DFT-PBEsol run on Ar at the Σ19 (116)[1-10] symmetric tilt grain boundary in bcc Mo, one solute per 0.61 nm² of boundary area (remark: the same calculation in r2SCAN missed its lab check) finished: segregation energy from a substitutional site in bulk Mo (negative if bound) (most stable site) = -2.44 eV